Computed values

Compound & Case & Functional & Remark & Core-level N 1s binding energy (from the vacuum level of the adsorbate-free surface, calibrated to one measured line) [eV] & Core-level N 1s binding-energy shift (relative to the substrate's own line) [eV] & Initial-state part of the N 1s shift (relative to the substrate's own line) [eV] & Final-state (screening) part of the N 1s shift (relative to the substrate's own line) [eV] \\
\hline
NH2- and NH-covered beta-phase Si3N4(0001) (6.0 and 6.0 per nm², respectively) & surface N atom (bonded to 2 H and Si, and to Hf of the adsorbate; donating an H bond to N; level with the adsorbate-free surface's top heavy atom) beside intact adsorbed Hf(OEt)4, coverage 0.67 per nm² & r2SCAN ΔSCF on r2SCAN+rVV10 geometries & its lab check passed, but had no case like this & 402.41 & 1.99 & 1.29 & 0.70 \\